First-principles data

Within HSEsol, cubic Si in Ia-3 (-0.5% (111) biaxial strain) is found to have a ΔE vs. the undeformed cell of 0.654 meV per atom and an average in-plane stress (σxx + σyy)/2 (tensile > 0) of -1.081 GPa.